crystal; system; theory; remark; result
amorphous In-Ga-Zn oxide (In:Ga:Zn = 5:1:6); "O atom (bonded to 3 In and 1 Zn; 2.83 Å from the defect) at interstitial H (charge +1; as a hydroxyl; nearest metals Zn at 2.4 Å, In at 2.5 Å, In at 2.6 Å, In at 2.7 Å and In at 3.0 Å)"; HSE06 on r2SCAN geometries; "such values missed their lab check; a learned potential made the glass; the structure isn't a minimum in HSE06"; ¹⁷O quadrupole coupling constant (C_Q) -1.98 MHz
amorphous In-Ga mixed oxide with a molar In-to-Ga ratio of 3:1; O atom (bonded to 2 In and 1 Ga at 1.82 to 2.26 Å), defect-free, quenched sample 6; r²SCAN; "such values missed their lab check; a learned potential made the glass"; "¹⁷O quadrupole coupling constant (C_Q) 4.94 MHz; ηQ 0.60"
amorphous In-Ga mixed oxide with a molar In-to-Ga ratio of 1:5; "O atom (bonded to 2 In and 1 Ga; 3.23 Å from the defect) at interstitial H (charge +1; as a hydroxyl; nearest metals Ga at 2.3 Å, Ga at 2.6 Å, Ga at 2.8 Å, Ga at 2.8 Å and Ga at 2.8 Å)"; LAK on r2SCAN geometries; "such values missed their lab check; a learned potential made the glass; the sign means little, as η is near 1"; ¹⁷O quadrupole coupling constant (C_Q) 4.22 MHz
amorphous In-Zn mixed oxide with a molar In-to-Zn ratio of 5:1; "O atom (bonded to 3 In and 1 Zn; 2.29 Å from the defect) at an O vacancy holding one H (charge -1; as H on metal; the missing O was bonded to 4 In; nearest metals In at 1.7 Å, In at 2.4 Å, In at 2.4 Å, In at 2.8 Å and Zn at 3.4 Å)"; r²SCAN; "such values missed their lab check; a learned potential made the glass; metals trap two of the electrons, and in HSE06 such forms are almost never as stable as charge +1"; "¹⁷O quadrupole coupling constant (C_Q) 3.19 MHz; ηQ 0.35"